## Al0.25Ga0.75N with Si3N4 films on its polar faces, interstitial H (charge -1; 5.1 Å into the Al0.25Ga0.75N from the interface at the metal face (0001) of Al0.25Ga0.75N; nearest its centre are H at 0.0 Å, Al at 1.8 Å and Ga at 1.9 Å) in a stack
PBEsol on HSE06 geometries results
remark: atoms' shifts narrowly missed their lab check; one small model of the interface
defect-induced initial-state ΔE_B(Al 2p) for one atom at a distance of 1.8 Å from the defect center: -0.54 eV
defect-induced Ga 2p core-level binding energy shift (initial-state approximation, mean of 2 atoms at 1.9 Å from the defect centre): -0.66 eV
defect-induced N 1s XPS binding energy shift in the initial-state approximation for an atom located 2.3 Å from the center of the defect, ranked 3rd of the 3 types there in descending order of value: -0.81 eV
defect-induced ΔE_B(N 1s) (initial state, one atom 2.3 Å from the defect center, 2nd highest of 3 distinct values there): -0.70 eV
initial-state N 1s binding-energy shift caused by the defect (mean over 2 atoms 2.3 Å from the defect's centre, the highest in value of 3 sorts there): -0.50 eV
defect-induced initial-state N 1s binding-energy shift for one atom 2.4 Å from the defect center (lower-valued of 2 site types at that distance): -0.68 eV